DFT results

[HSE06] Mo3ZnS4 in P1: calculated band gap = 1.64 eV
[HSE06] Na2La2AgB3O9 in Ima2: calculated band gap = 4.68 eV
[HSE06+D3] Mo2NaO4F5 in C2: calculated band gap = 5.40 eV
[HSE06+D3] Al2LuTe2S2 in R-3m: calculated band gap = 2.20 eV
[r2SCAN] CdPtZr6 in F4132: calculated band gap = 0.00 eV
[G0W0 with spin-orbit coupling] ordered In0.75Ga0.25N in I-42m: calculated band gap = 0.70 eV
[HSE06] TcTi5La6Sb5AsO36 in C2: calculated band gap = 3.16 eV
[HSE06] Bi2CaO6 in P-31m: calculated band gap = 2.65 eV
[r2SCAN] NiAlP in F-43m: calculated band gap = 0.00 eV
[HSE06] Nb3Cs2F9 in C2/m: calculated band gap = 2.26 eV
[r2SCAN] Mn5Ge4O18 in C2/m: calculated band gap = 1.56 eV
[r²SCANh] Sc2Be15Ge15N32 in P1: calculated band gap = 4.86 eV
[r2SCAN] InCd3MgLiO6 in C2: calculated band gap = 1.46 eV
[HSE06] UCaO4 in Cmmm: calculated band gap = 3.79 eV
[HSE06] NbO5N in C2/c: calculated band gap = 2.83 eV
[HSE06] MgAs2O6 in P-31m: calculated band gap = 5.46 eV